Simulation summary

r2SCAN energies of spin-polarised determinants gives NV⁻ in 3C-SiC (cap: Sn+Sn, side: C) at strain ε = (+2, +2, −2)% an ES − ET of 0.036 eV.

r2SCAN with broken-symmetry determinants predicts that the neutral OV center in 3C-SiC with a back C atom under (−1, +1, +0.5)% strain has an ES − ET of 0.11 eV.

r2SCAN energies of spin-polarised determinants gives the negatively charged NV center with a side-site silicon atom in diamond strained by (+1%, +1%, +0.5%) an ES − ET of 0.16 eV.